We ran HSE06+rVV10 on r²SCAN+rVV10 geometries on a lone palladium (Pd) atom on free-standing pristine monolayer 1H-WSe2, lattice stretched 6% in both in-plane directions (remark: the same calculation in r2SCAN+rVV10 missed its lab check) and found that its binding energy at the most stable site, relative to the free atom (positive = bound) is 2.27 eV and its transition-state energy for penetration relative to the free atom is -0.78 eV.
We ran RPBE on rescaled r²SCAN geometries on the Mg-F pair (Mg on Cu's site and F on Cu's site) in Cu (copper) (space group Fm-3m) (108-site supercell, 4.04 Å apart, on lattice sites 3.57 Å apart, sharing no host neighbours) (remark: the same calculation in r2SCAN missed its lab check on indium's pairs in Cu and Ag) and found that its pair binding energy (positive when binding is favorable) is -0.039 eV.
When Mg adatom on free-standing 1H-MoSe2 monolayer with a Mo monovacancy is calculated with HSE06+rVV10 on r²SCAN+rVV10 geometries (remark: the same calculation in r2SCAN+rVV10 missed its lab check), the binding energy at the most stable site, relative to the free atom (positive = bound) is 5.21 eV and the relative energy of the deepest site (zero: adatom on pristine sheet) is -4.82 eV.
We ran RPBE on r²SCAN+rVV10 geometries on lone hafnium atom on a free-standing one-layer 1H-WS2 membrane with a top-side S vacancy dimer (remark: the same calculation in r2SCAN+rVV10 missed its lab check) and found that its binding energy at the most stable site, relative to the free atom (positive = bound) is 5.46 eV, its transition-state energy for penetration relative to the free atom is -0.64 eV, its relative energy of the deepest site (zero: adatom on pristine sheet) is -4.13 eV and its transition-state energy of through-layer migration, adatom on the pristine layer as reference is 0.69 eV.
We ran rev-vdW-DF2 on r²SCAN+rVV10 geometries on one Pt atom on free-standing monolayer h-BN with a single B vacancy, at 2% biaxial tension (remark: the same calculation in r2SCAN+rVV10 missed its lab check) and found that its binding energy at the most stable site, relative to the free atom (positive = bound) is 7.29 eV, its transition-state energy for penetration relative to the free atom is -6.20 eV, its relative energy of the deepest site (zero: adatom on pristine sheet) is -5.38 eV and its transition-state energy of through-layer migration, adatom on the pristine layer as reference is -4.29 eV.
We ran r²SCAN+rVV10 on rev-vdW-DF2 geometries on single Zr atom on freestanding pristine monolayer 1H-TaS2 (remark: this method missed its lab check; noisy, as this method makes the sheet falsely magnetic) and found that its binding energy at the most stable site, relative to the free atom (positive = bound) is 6.79 eV and its transition-state energy for penetration relative to the free atom is -2.59 eV.
When the Si-N pair (Si on Al's site and interstitial N) in Al (space group Fm-3m) (108-site supercell) is calculated with RPBE on rescaled r²SCAN geometries (remark: not checked against measurements; takes r2SCAN's k-mesh correction, which is too large for this functional), the maximum binding energy among the configurations examined (attraction positive) is 0.041 eV.
We ran RPBE on r²SCAN+rVV10 geometries on one Co atom on free-standing monolayer 1H-WS2 with two neighbouring empty S columns (remark: the same calculation in r2SCAN+rVV10 missed its lab check) and found that its binding energy at the most stable site, relative to the free atom (positive = bound) is 3.02 eV, its transition-state energy for penetration relative to the free atom is -1.16 eV, its relative energy of the deepest site (zero: adatom on pristine sheet) is -1.31 eV and its transition-state energy of through-layer migration, adatom on the pristine layer as reference is 0.55 eV.
When one Ru atom on free-standing nanoporous graphene with a pore made by removing one carbon hexagon, its 6 rim atoms replaced by N is calculated with r²SCAN+rVV10 (remark: this method missed its lab check), the binding energy at the most stable site, relative to the free atom (positive = bound) is 4.69 eV, the energy at the most stable site relative to bulk Ru is 1.98 eV and the relative energy of the deepest site (zero: adatom on pristine sheet) is -3.25 eV.
We ran RPBE on rev-vdW-DF2 geometries on one Li atom on free-standing pristine monolayer 1H-TaS2 (remark: the same calculation in r2SCAN+rVV10 missed its lab check) and found that its binding energy at the most stable site, relative to the free atom (positive = bound) is 3.26 eV and its transition-state energy for penetration relative to the free atom is 1.15 eV.
When single K atom on freestanding monolayer 1H-MoTe2 with an O_Te substitutional defect in the upper face is calculated with r²SCAN+rVV10 (remark: this method missed its lab check), the binding energy at the most stable site, relative to the free atom (positive = bound) is 2.38 eV, the transition-state energy for penetration relative to the free atom is 2.95 eV, the energy at the most stable site relative to bulk K is -1.46 eV, the energy relative to bulk K at the transition state for passing through is 3.87 eV, the relative energy of the deepest site (zero: adatom on pristine sheet) is -0.86 eV and the transition-state energy of through-layer migration, adatom on the pristine layer as reference is 4.46 eV.
When In adatom on freestanding 1H-MoS2 (monolayer) with one Mo atom substituted by Re is calculated with rev-vdW-DF2 on r²SCAN+rVV10 geometries (remark: the same calculation in r2SCAN+rVV10 missed its lab check), the binding energy at the most stable site, relative to the free atom (positive = bound) is 1.63 eV, the transition-state energy for penetration relative to the free atom is 4.34 eV, the relative energy of the deepest site (zero: adatom on pristine sheet) is -0.36 eV and the transition-state energy of through-layer migration, adatom on the pristine layer as reference is 5.61 eV.
We ran RPBE on r²SCAN+rVV10 geometries on one Ti atom on free-standing monolayer 1T-PtSe2 with one Se vacancy in the upper face (remark: the same calculation in r2SCAN+rVV10 missed its lab check; a lower state that displaces an atom of the sheet isn't counted) and found that its binding energy at the most stable site, relative to the free atom (positive = bound) is 5.50 eV.
When one Cu atom on suspended single-layer h-BN with a 21.8° tilt GB made of 5-7 rings, B-B bonded is calculated with rev-vdW-DF2 on r²SCAN+rVV10 geometries (remark: the same calculation in r2SCAN+rVV10 missed its lab check), the binding energy at the most stable site, relative to the free atom (positive = bound) is 1.04 eV, the transition-state energy for penetration relative to the free atom is 2.32 eV, the relative energy of the deepest site (zero: adatom on pristine sheet) is -0.69 eV and the transition-state energy of through-layer migration, adatom on the pristine layer as reference is 2.67 eV.
When single Na atom on freestanding 1H-MoSe2 monolayer with one Se vacancy in the top Se layer is calculated with rev-vdW-DF2 on r²SCAN+rVV10 geometries (remark: the same calculation in r2SCAN+rVV10 missed its lab check), the binding energy at the most stable site, relative to the free atom (positive = bound) is 2.01 eV, the transition-state energy for penetration relative to the free atom is 3.58 eV, the relative energy of the deepest site (zero: adatom on pristine sheet) is -1.14 eV and the transition-state energy of through-layer migration, adatom on the pristine layer as reference is 4.45 eV.
When one Co atom on free-standing monolayer 1H-MoTe2 with one Mo vacancy is calculated with r²SCAN+rVV10 (remark: this method missed its lab check), the binding energy at the most stable site, relative to the free atom (positive = bound) is 6.68 eV, the energy at the most stable site relative to bulk Co is -1.79 eV and the relative energy of the deepest site (zero: adatom on pristine sheet) is -4.66 eV.
We ran HSE06+rVV10 on r²SCAN+rVV10 geometries on a single Y adatom on freestanding graphene with a six-atom vacancy where one complete ring is removed (remark: the same calculation in r2SCAN+rVV10 missed its lab check) and found that its binding energy at the most stable site, relative to the free atom (positive = bound) is 9.98 eV and its relative energy of the deepest site (zero: adatom on pristine sheet) is -8.29 eV.
We ran HSE06+rVV10 on r²SCAN+rVV10 geometries on an isolated Cu atom on unsupported graphene with a carbon divacancy (remark: the same calculation in r2SCAN+rVV10 missed its lab check) and found that its binding energy at the most stable site, relative to the free atom (positive = bound) is 5.09 eV and its relative energy of the deepest site (zero: adatom on pristine sheet) is -4.84 eV.
When single Li atom on freestanding 1H-WS2 monolayer with one S vacancy in the top S layer is calculated with HSE06+rVV10 on r²SCAN+rVV10 geometries (remark: the same calculation in r2SCAN+rVV10 missed its lab check), the binding energy at the most stable site, relative to the free atom (positive = bound) is 2.51 eV and the relative energy of the deepest site (zero: adatom on pristine sheet) is -1.09 eV.
We ran rev-vdW-DF2 on r²SCAN+rVV10 geometries on single Ag atom on freestanding pristine monolayer 1T-SnS2 (remark: the same calculation in r2SCAN+rVV10 missed its lab check) and found that its binding energy at the most stable site, relative to the free atom (positive = bound) is 1.58 eV and its transition-state energy for penetration relative to the free atom is 0.94 eV.
When one Fe atom on free-standing monolayer 1H-WSe2 with a vacancy of one W and three of its Se neighbours (cut from the upper face) is calculated with r²SCAN+rVV10 (remark: this method missed its lab check), the binding energy at the most stable site, relative to the free atom (positive = bound) is 5.14 eV, the energy at the most stable site relative to bulk Fe is -0.26 eV and the relative energy of the deepest site (zero: adatom on pristine sheet) is -3.86 eV.
We ran RPBE on r²SCAN+rVV10 geometries on one W atom on free-standing pristine monolayer 1T-PtS2 (remark: the same calculation in r2SCAN+rVV10 missed its lab check; may not be converged) and found that its binding energy at the most stable site, relative to the free atom (positive = bound) is 5.44 eV and its transition-state energy for penetration relative to the free atom is -3.46 eV.
We ran rev-vdW-DF2 on r²SCAN+rVV10 geometries on one Ti atom on free-standing monolayer 1H-MoS2 with three empty S columns about one ring (remark: the same calculation in r2SCAN+rVV10 missed its lab check) and found that its binding energy at the most stable site, relative to the free atom (positive = bound) is 6.52 eV, its transition-state energy for penetration relative to the free atom is -4.76 eV, its relative energy of the deepest site (zero: adatom on pristine sheet) is -3.80 eV and its transition-state energy of through-layer migration, adatom on the pristine layer as reference is -2.04 eV.
When one Mo atom on free-standing pristine monolayer 1T-PtS2 is calculated with r²SCAN+rVV10 (remark: this method missed its lab check), the binding energy at the most stable site, relative to the free atom (positive = bound) is 4.12 eV, the transition-state energy for penetration relative to the free atom is -1.92 eV, the energy at the most stable site relative to bulk Mo is 1.88 eV and the energy relative to bulk Mo at the transition state for passing through is 4.07 eV.
When one Nb atom on free-standing monolayer h-BN with a six-atom hole (one ring) is calculated with HSE06+rVV10 on r²SCAN+rVV10 geometries (remark: the same calculation in r2SCAN+rVV10 missed its lab check), the binding energy at the most stable site, relative to the free atom (positive = bound) is 7.19 eV and the relative energy of the deepest site (zero: adatom on pristine sheet) is -6.27 eV.
When isolated Li atom on substrate-free 1H-WSe2 single layer with two side-by-side through-thickness Se divacancies is calculated with HSE06+rVV10 on r²SCAN+rVV10 geometries (remark: the same calculation in r2SCAN+rVV10 missed its lab check), the binding energy at the most stable site, relative to the free atom (positive = bound) is 2.77 eV, the transition-state energy for penetration relative to the free atom is -1.51 eV, the relative energy of the deepest site (zero: adatom on pristine sheet) is -1.59 eV and the transition-state energy of through-layer migration, adatom on the pristine layer as reference is -0.33 eV.
When one Fe atom on free-standing graphene with a trivacancy is calculated with RPBE on r²SCAN+rVV10 geometries (remark: the same calculation in r2SCAN+rVV10 missed its lab check), the binding energy at the most stable site, relative to the free atom (positive = bound) is 5.30 eV and the relative energy of the deepest site (zero: adatom on pristine sheet) is -5.33 eV.
When lone indium atom on a free-standing one-layer 1T-PtSe2 membrane with one missing Se atom in the top face is calculated with rev-vdW-DF2 on r²SCAN+rVV10 geometries (remark: the same calculation in r2SCAN+rVV10 missed its lab check; may not be converged), the binding energy at the most stable site, relative to the free atom (positive = bound) is 2.54 eV and the relative energy of the deepest site (zero: adatom on pristine sheet) is -0.88 eV.
We ran rev-vdW-DF2 on r²SCAN+rVV10 geometries on one rhodium atom on a suspended hexagonal BN single layer with one boron monovacancy (remark: the same calculation in r2SCAN+rVV10 missed its lab check) and found that its binding energy at the most stable site, relative to the free atom (positive = bound) is 8.99 eV, its transition-state energy for penetration relative to the free atom is -6.51 eV, its relative energy of the deepest site (zero: adatom on pristine sheet) is -7.66 eV and its transition-state energy of through-layer migration, adatom on the pristine layer as reference is -5.18 eV.
When one Y atom on free-standing monolayer h-BN with a four-atom hole (one N and its three neighbours) whose 6 rim atoms each carry one H is calculated with HSE06+rVV10 on r²SCAN+rVV10 geometries (remark: the same calculation in r2SCAN+rVV10 missed its lab check), the binding energy at the most stable site, relative to the free atom (positive = bound) is 0.64 eV, the transition-state energy for penetration relative to the free atom is 0.33 eV, the relative energy of the deepest site (zero: adatom on pristine sheet) is -0.11 eV and the transition-state energy of through-layer migration, adatom on the pristine layer as reference is 0.86 eV.
We ran RPBE on r²SCAN+rVV10 geometries on isolated Sb atom on free-standing monolayer 1H-MoS2 containing a tilt grain boundary of misorientation angle 21.8° made of 5- and 7-membered rings with Mo-Mo homoelemental bonds (remark: the same calculation in r2SCAN+rVV10 missed its lab check) and found that its binding energy at the most stable site, relative to the free atom (positive = bound) is 1.16 eV and its relative energy of the deepest site (zero: adatom on pristine sheet) is -1.36 eV.
When one strontium atom on an unsupported 1H-MoS2 monolayer with a pair of sulfur vacancies stacked directly above one another in the two faces is calculated with HSE06+rVV10 on r²SCAN+rVV10 geometries (remark: the same calculation in r2SCAN+rVV10 missed its lab check), the binding energy at the most stable site, relative to the free atom (positive = bound) is 4.09 eV, the transition-state energy for penetration relative to the free atom is 2.17 eV, the relative energy of the deepest site (zero: adatom on pristine sheet) is -2.45 eV and the transition-state energy of through-layer migration, adatom on the pristine layer as reference is 3.81 eV.